DFT results

Task: estimate the r2SCAN+U result for FeO<sub>6</sub>PbPu (P-31c).
Answer: mean atomic volume 15 Å³ per atom

Q: What does r2SCAN give for Ti4Nb3Mo4 (C2/m)?
A: The nearest-neighbour bond length d(Nb–Mo) is 2.69 angstrom and the nearest-neighbour bond length d(Ti–Mo) is 2.71 angstrom.